At the HSE06 level, YPt (P63/mmc) (remark: without LO-TO splitting) shows a highest optical phonon frequency at Γ of 183 cm^-1.
At the r2SCAN+D3(BJ)-ATM level, GaAlSe3 (Cc) shows a mean atomic volume of 24.9 A^3/atom.
At the HSEsol level, La2CoNiO6 (R-3) shows a net magnetic moment μ of 0.30 μB per atom.
According to r²SCAN, BaSrMgB2O6 (Cm) (remark: doubtful) has a hole conductivity effective mass (directional harmonic mean) of 1.407 m0.